Task: estimate the r2SCANh result for YAgSSe [Cmm2, orthorhombic] ([010] axis strained by +2.25%, remaining dimensions unchanged).
Answer: computed min. direct gap 1.895 eV

Q: What does DFT (PBEsol) give for Al3PAs2 [P3m1, trigonal] ([1-100] axis strained by +2%, remaining dimensions unchanged)?
A: The computed min. direct gap is 1.886 eV.

Q: What does DFT (PBEsol) give for Ba5Bi2OS [P4/mmm, tetragonal]?
A: The computed min. direct gap is 0.412 eV.

Q: What does evGW0@r2SCAN give for Cu2Ga2Se3S [C2, monoclinic] (under an applied pressure of 1 GPa)?
A: The computed min. direct gap is 1.189 eV.
In the lab, CuGaS0.5Se1.5 (alloy, I-42d) at ambient pressure shows an optical gap of 1.67 eV (absorption).